First-principles data

| Crystal | Case | Functional | Remark | Thermochemical threshold at 0 K [eV] |
|---|---|---|---|---|
| the gas-phase ion-pair formation e⁻ + MoO2F → MoO2⁺ + F⁻ + e⁻ | - | r2SCAN-D4//ωB97X-D3(BJ) | not checked against measurements | 11.30 |
| the gas-phase dissociative ionization e⁻ + YCl3(C2H4) → YCl2(C2H4) + Cl⁺ + 2 e⁻ | - | PBE0-D3(BJ)//ωB97X-D3(BJ) | not checked against measurements | 17.60 |
| gas-phase dissociative electron attachment e⁻ + tBuNHNH2 → tBu⁻ + N2H3 | parent molecule: tert-butylhydrazine | r2SCAN-D4//ωB97X-D3(BJ) | not checked against measurements | 2.53 |
| gas-phase dissociative ionization e⁻ + BCl3(NMe3) → BCl2(NMe3) + Cl⁺ + 2 e⁻ | - | ωB97M-V//ωB97X-D3(BJ) | not checked against measurements | 18.06 |
| gas-phase dissociative electron attachment e⁻ + Te(tBu)F → Te(tBu) + F⁻ | - | r2SCAN-D4//ωB97X-D3(BJ) | not checked against measurements | 0.33 |
| dissociative attachment process e + TeOBr2 → O⁻ + TeBr2 in the gas phase | - | PBE0-D3(BJ)//ωB97X-D3(BJ) | not checked against measurements | 2.13 |
| electron-impact ion-pair formation from gas-phase AsO2F giving AsO2⁺ and F⁻ | - | B2GP-PLYP-D3(BJ)//ωB97X-D3(BJ) | not checked against measurements | 11.18 |
| reaction NiBr2(g) + e⁻ → NiBr⁻(g) + Br(g) | - | r2SCAN-D4//ωB97X-D3(BJ) | not checked against measurements; a ground state's spin is unsure | 2.06 |